DFT results

According to RPBE ΔSCF on r2SCAN+rVV10 geometries, a C atom (bonded to 2 H and 2 C) of intact adsorbed CpH on bare, unpassivated (110) RuAl (coverage 1.00 per nm²) (remark: its lab check passed, but had no case like this) has a core-level C 1s binding energy (from the Fermi level, calibrated to one measured line) of 284.40 eV.
According to PBEsol on r2SCAN+rVV10 geometries, the Mn_Ti–V_O defect dipole at a (100) 180° ferroelectric domain wall in tetragonal PbTiO3 (with a and b clamped to SrTiO3, charge 0, defect at (0.5, 0.5, 0.5) and (0.5, 0.5, 0) of the non-polar parent's cell, one defect per 65 Å² of wall) (remark: not checked against measurements; the defect partly reverses its neighbours) has a size of its energy difference between the two domains of 0.203 eV.
According to HSE06 on r2SCAN geometries, an O atom (neighbours Ga at 1.85 Å (which has 3 O), In at 2.11 Å (6 O), Ga at 2.14 Å (6 O), In at 2.27 Å (6 O); 3.99 Å from the defect) at an O vacancy holding one H (charge 0; as H on metal; the missing O was bonded to 1 In and 2 Ga; nearest metals Ga at 1.6 Å, Ga at 1.7 Å, In at 2.9 Å, Ga at 3.1 Å and Ga at 3.2 Å) in non-crystalline In-Ga oxide of metal composition In:Ga = 1:2 (remark: a learned potential made the glass; this form is never the stable one in HSE06) has a net s spin on the atom (in its PAW sphere) of 0.004 electrons and a net p spin on the atom (in its PAW sphere) of 0.053 electrons.
At the PBEsol level, P21/c HfO2 co-doped with 12.5% Al and 6.25% Ce on the cation sublattice, charge-compensated by vacancies on 3.12% of O sites (stress-free, one quasi-random Hf26Al4Ce2O62 cell) (remark: not checked against measurements) shows a shortest edge of the pseudocubic cell of 5.085 Å, a middle edge of the pseudocubic cell of 5.125 Å and a longest edge of the pseudocubic cell of 5.280 Å.
According to PBEsol ΔSCF on r2SCAN+rVV10 geometries, a surface O atom (bonded to H and Hf, and to W of the adsorbate; donating an H bond to O; 0.1 Å above the adsorbate-free surface's top heavy atom) beside intact adsorbed WF6 on hydroxylated monoclinic HfO2(-111), with 2.3 terminal OH and 2.3 bridging OH per nm² (coverage 0.76 per nm²) (remark: its lab check passed, but had no case like this) has a core-level O 1s binding energy (from the vacuum level of the adsorbate-free surface, calibrated to one measured line) of 537.18 eV and a core-level O 1s binding-energy shift (relative to the substrate's own line) of 1.84 eV.
At the HSE06 on r2SCAN geometries level, an O atom (bonded to 2 In and 2 Zn; 3.42 Å from the defect) at an O vacancy holding one H (charge -1; as H on metal; the missing O was bonded to 2 In and 1 Ga; nearest metals In at 1.9 Å, Ga at 1.9 Å, In at 2.1 Å, Zn at 3.9 Å and Zn at 3.9 Å) in InGaZnO4 (amorphous, low density, 5.53 g/cm³) (remark: such values missed their lab check; a learned potential made the glass; metals trap two of the electrons, and in HSE06 such forms are almost never as stable as charge +1) shows a quadrupole coupling C_Q of ¹⁷O of 2.88 MHz.
According to ωB97M-V//ωB97X-D3(BJ), the gas-phase dissociative electron attachment e⁻ + GaMe(NH2) → GaMe + NH2⁻ (remark: not checked against measurements) has a thermochemical threshold energy at 0 K of 1.38 eV.
According to HSE06 on r2SCAN geometries, an extra Ru atom in amorphous Y2Si2O7 (charge +2, mean over cells) (remark: not checked against measurements; a learned potential made the glass) has a barrier to migrate 10 Å from its lowest site of 3.29 eV.
According to ωB97M-V/C-PCM//B3LYP-D4 with no outer waters, [In(NH3)5(H2O)]^3+ + NH3 <=> [In(NH3)6]^3+ + H2O (aqueous) (remark: the same calculation in ωB97M-V/SMD missed its lab check) has a log10 of the binding constant at 25 °C of 5.1.
At the PBE0-D3(BJ)//ωB97X-D3(BJ) level, the gas-phase dissociative electron attachment e⁻ + VMe2 → VMe + CH3⁻ (remark: not checked against measurements) shows a thermochemical threshold energy at 0 K of 2.42 eV.
According to RPBE//rev-vdW-DF2, F(ads) on Ru(0001) predosed with C to 3.9 atoms per nm² (1.02 nm² cell) (remark: the same calculation in rev-vdW-DF2 missed its lab check on clean surfaces; the search may have missed a lower arrangement of the layer) has an adsorption energy (negative if bound) of -3.44 eV and a change in adsorption energy from the clean surface (positive if weaker) of 0.30 eV.
According to CCSD(T)//ωB97X-D3(BJ), the gas-phase dissociative ionization e⁻ + OsCp → Os⁺ + Cp + 2 e⁻ (remark: not checked against measurements; a large triples correction; a structure keeps a stray imaginary mode) has a thermochemical threshold energy at 0 K of 11.75 eV.
At the r2SCAN+rVV10 level, the band of the C-H stretch of CH3 bonded to N (the 2nd highest in wavenumber of 3 such; 3 modes per cell) at the reacting site after the step N-H* + SiMe2(NMe2)2 → N-SiMe(NMe2)2* + CH4 on (0001) face of beta-Si3N4 carrying 6.0 NH2 sites and 6.0 NH sites per nm² (1.5 nm² cell) (remark: such values missed their lab check in r2SCAN+rVV10; the product may have lower forms) shows a harmonic wavenumber of the band's lowest mode of 2967 cm-1, a harmonic wavenumber of the band's highest mode of 2987 cm-1, a harmonic wavenumber (as seen by a field normal to the surface) of 2982 cm-1 and a harmonic wavenumber (as seen by a field parallel to the surface) of 2976 cm-1.
At the B3LYP-D4/C-PCM with 12 explicit outer waters level, aqueous [Ga(NH3)(H2O)5]³⁺ (octahedral, singlet) shows a mean bond length from Ga to ammonia of 2.039 Å, a mean bond length from Ga to water of 2.018 Å, a number of hydrogen bonds donated to the outer waters of 12 and a number of hydrogen bonds accepted from the outer waters of 3.
At the rev-vdW-DF2 level, AlH3(N(CH3)3) adsorbed on Al-terminated θ-CuAl2(001) precovered with 1.1 acac per nm² (1.83 nm² cell, acac: acetylacetonate) (remark: this method missed its lab check on clean surfaces) shows an adsorption energy (negative if bound) of -1.65 eV.
At the one-shot HSE06 on r2SCAN+rVV10 orbitals and geometries level, a freestanding (011)-oriented Hf0.5Zr0.5O2 thin film 4 cation layers thick, cut from the ferroelectric orthorhombic Pca2_1 phase (polar axis c, Hf and Zr in alternate planes, with 1 × (F⁻ added on the positive face and O replaced by F on the negative face) per 37 Å² cell) (remark: not checked against measurements; the k-mesh can miss a band edge) shows an electron affinity (from the bulk band edge, polarization's positive face) of 3.51 eV and an electron affinity (from the bulk band edge, polarization's negative face) of 1.64 eV.